| compound | symmetry | functional | V/N [Å^3/atom] |
|---|---|---|---|
| Ca2Mn(BO3)2 | P-1 | r2SCAN+U | 10.8 |
| AgPt$_6$Cr | #123 | DFT (r2SCAN) | 15.2 |
| Pd$_4$SrP$_2$ | #65 | DFT (r2SCAN) | 16.8 |
| Al$_2$InSr$_8$ | #71 | DFT (r2SCAN) | 39.0 |
| Au$_4$Er | #87 | DFT (r2SCAN) | 18.8 |
| Ra3CoO5 | I4/mcm | r2SCAN+U | 18.6 |
| ordered BaIn$_{0.5}$Ga$_{1.5}$Sn$_2$ | #115 | DFT (r2SCAN) | 28.3 |
| AcSeO$_4$Cl | #12 | DFT (r2SCAN) | 19.5 |